First-principles data

NiGeF6 (space group R-3, no. 148) by r²SCAN+U -> B/G 1.00, speed of longitudinal sound waves 4.65 km/s, shear wave velocity 3.04 km/s, average elastic wave velocity vm 3.33 km/s, Debye temperature 439 K, amorphous limit of the lattice thermal conductivity 1.2 W/(m K)
TiIr3Al2 (space group P4/mmm, no. 123) by r2SCAN (remark: metallic, and in good metals electrons carry most of the heat) -> B/G 2.03, speed of longitudinal sound waves 5.54 km/s, shear wave velocity 3.03 km/s, average elastic wave velocity vm 3.37 km/s, Debye temperature 417 K, amorphous limit of the lattice thermal conductivity 1.1 W/(m K)
Sc2MgGaC (space group P4/mmm, no. 123) by r2SCAN (remark: metallic, and in good metals electrons carry most of the heat) -> B/G 1.36, speed of longitudinal sound waves 7.09 km/s, shear wave velocity 4.32 km/s, average elastic wave velocity vm 4.77 km/s, Debye temperature 549 K, amorphous limit of the lattice thermal conductivity 1.3 W/(m K)
CaBi2O4 (space group C2/m) by r²SCAN+rVV10 -> B/G 1.75, speed of longitudinal sound waves 3.67 km/s, shear wave velocity 2.09 km/s, average elastic wave velocity vm 2.32 km/s, Debye temperature 269 K, amorphous limit of the lattice thermal conductivity 0.66 W/(m K)